Calculated properties

Calculations on the (0 1 0) surface plane of monoclinic Na$_2$CrF$_4$ (P2$_1$/c) (14.0 Å thin film) with vdW-DF-C09 yield a conduction band minimum below the vacuum level of 1.46 eV.

Calculations on the (10-10) surface of NbCu2 (P63/mmc) (12.5 Å film) with PET-MAD-S 1.6 (machine-learned potential) yield a specific surface energy of 2.23 J m-2.

With HSE03, we obtain for the (1 0 0) surface plane of orthorhombic ScAu$_3$ (Pmmn) (9.6 Å thin film) (remark: doubtful: it includes the strain energy of another functional's geometry) a specific surface energy of 1.10 J m-2.

Calculations on a ruthenium substitutional on tantalum (Ru$_\text{Ta}$) in L12 TaRh$_3$ (Pm$\bar{3}$m) (on 1 of 8 sublattice sites) with r²SCAN yield a substitution energy E$_{sub}$ of 3.45 eV.

Calculations on the (001) surface of Li2SnF6 (P42/mnm) (4.6 Å film) with MS-PBEl yield an ionization potential of 8.77 eV.

Calculations on Co substituting for Mg in ilmenite-type MgGeO3 (R-3) (1 in 8) with HSE (remark: doubtful: it includes the strain energy of another functional's geometry) yield a substitution energy E$_{sub}$ of 2.63 eV.

With r²SCAN, we obtain for a neutral zinc monovacancy (V$_\text{Zn}$) (site 1 of 2) in orthorhombic Sr$_2$AuZn$_3$ (Fmmm) (pure-element reservoirs, 36-atom supercell) a formation enthalpy of 0.68 eV.

With HSE, we obtain for orthorhombic Ga$_2$BN$_3$ (Imm2) a calculated E$_g$ of 4.10 eV.